First-principles data

We ran ωB97X-D3(BJ) on gaseous InCl(OiPr) (name: chloro(isopropoxo)indium) and found that its In-Cl internuclear distance is 2.347 angstrom, its In-O internuclear distance is 2.003 angstrom and its ∠Cl–In–O is 113 °.
When a Si dangling-bond centre with three Si neighbours near the interface of SiO2 and Si0.75Ge0.25(001) strained to Si (0.8 Å into the Si0.75Ge0.25 from interface 2, total charge -1, reaction: Si-H + H in a bond of the channel → bare Si + H2) is calculated with r2SCAN + harmonic transition-state theory (remark: one path at one site in one model; the bonds that change differ from those named; the products have a lower arrangement; only H's modes are counted; no tunnelling; the same calculation in HSE06 missed its lab check), the ratio of reverse rate constants for H and D, kr(H)/kr(D), at 125 °C is 3.7 and the ratio of reverse rate constants for H and D, kr(H)/kr(D), at 400 °C is 2.6.
When gaseous Se(NH2)⁺ (singlet, cation of: amidoselenium) is calculated with ωB97X-D3(BJ), the zero-point energy is 0.704 eV.
When an O atom (bonded to 1 Ga and 2 Zn; 2.49 Å from the defect) at an O vacancy (charge 0; the missing O was bonded to 2 Ga and 1 Zn; nearest metals Ga at 1.7 Å, Ga at 1.8 Å, Zn at 1.9 Å, Zn at 2.9 Å and Zn at 3.6 Å) in amorphous InGaZnO4 of low density (5.24 g/cm³) is calculated with HSE06 on r2SCAN geometries (remark: such values missed their lab check; a learned potential made the glass; the sign means little, as η is near 1), the C_Q(¹⁷O) is -5.63 MHz.
When polar o-HfO2 with 3.12% of the cations replaced by Ba and 1.56% of the O sites left vacant as compensation ((111) film at -1% biaxial strain, one quasi-random Hf31BaO63 cell, single domain, axis 1 the long one and 3 along the polarization as counted from fluorite) is calculated with GGA-PBEsol (remark: not checked against measurements), the d33,f along the film normal is -2.75 pm/V.
When a single P-for-Ta substitution 3.3 Å under the terminating Si plane of TaSi2(10-12) (P relaxes off the site) is calculated with BEEF-vdW on rescaled rev-vdW-DF2 geometries (remark: the same calculation in rev-vdW-DF2 missed its lab check on pure metals; metastable, as a structure with a displaced host atom lies lower; reference state: metastable, as a structure with a displaced host atom lies lower), the E_segr from a like site at 4.2 Å depth to this site (negative if exothermic) is -0.52 eV.
When the initial uptake of tricarbonyl(trimethylenemethane)ruthenium after the inhibitor acetylacetone (enol) (100 Pa; a full layer wherever it stays) on unterminated Ru(0001) vs. β-Si3N4(0001) functionalized with OH at 6.0/nm² and NH at 6.0/nm² (precursor at 10 Pa) is calculated with transition-state theory on optB88-vdW//r2SCAN+rVV10 (no better than guessing on published processes) (remark: r2SCAN+rVV10 missed its lab check on sticking probabilities; first steps on ideal surfaces, not a film's selectivity; the limits are for a further step that takes 1 s or no time; the slab has a lower form; this approach missed its lab check on selectivity; uptake on Ru(0001) is rough; uptake on hydroxylated Si3N4 may be too low), the lower limit of log10(uptake rate on Ru(0001) / uptake rate on hydroxylated Si3N4) at 250 °C is 2.8, the lower limit of log10(uptake rate on Ru(0001) / uptake rate on hydroxylated Si3N4) at 350 °C is 2.4, the upper limit of the base-10 logarithm of the rate of uptake on Ru(0001) relative to that on hydroxylated Si3N4 at 250 °C is 4.1 and the upper limit of the base-10 logarithm of the rate of uptake on Ru(0001) relative to that on hydroxylated Si3N4 at 350 °C is 4.5.
When a Si atom (in ClHSi; bonded to H and Cl, and to O and 2 Ru of the surface) of reacted SiH3Cl (split into ClHSi (on O and Ru) and 2 × H (on Ru)) on Ru(0001), with a quarter layer of O in hcp hollows (2×2) (coverage 0.99 per nm²) is calculated with RPBE ΔSCF on r2SCAN+rVV10 geometries (remark: not checked against measurements; other products may be lower), the Si 2p3/2 core-electron binding energy shift (ΔCEBE) relative to Si attached to 3 H and Cl in an isolated SiH3Cl molecule, once the adsorbate-free surface's work function is added is -2.63 eV.
When SiCl3F* dissociation to SiCl2F* + Cl* on Si-terminated PtSi(011) (cell axes ordered b < a < c) is calculated with optB88-vdW//rev-vdW-DF2 (remark: the same calculation in rev-vdW-DF2 missed its lab check), the activation energy from the adsorbed reactant is 0.44 eV and the ETS − E(gas-phase reactant) is -0.05 eV.
We ran r2SCAN+rVV10 on Cl on Se's site in free-standing monolayer 2H-MoSe2 (remark: such values missed their lab check) and found that its ε(+/0) − Ev is 1.03 eV, its Ec − ε(+/0) is 0.54 eV, its charge-state transition energy E(+1/0) on the absolute vacuum scale is -4.55 eV, its ε(0/-) − Ev is 1.75 eV, its Ec − ε(0/-) is -0.18 eV and its charge-state transition energy E(0/-1) on the absolute vacuum scale is -3.83 eV.
We ran HSE06 on r2SCAN+rVV10 geometries on polar o-Hf0.5Zr0.5O2 with 3.12% of the cations replaced by Ca and 1.56% of the O sites left vacant as compensation ((111) film at +3% biaxial strain, one quasi-random Zr16Hf15CaO63 cell, lowest unconstrained path found for polarization reversal in 32 formula units) (remark: not checked against measurements; the saddle is unconfirmed) and found that its switching barrier Eb is 4.9 meV per formula unit.
We ran r2SCAN+rVV10 on zinc blende ZnO with uncompensated vacancies on 4.17% of the O sites (stress-free, Zn48O46 cell) (remark: the same calculation in HSE06 missed its lab check) and found that its computed E_gap (counting any defect levels) is 1.5 eV.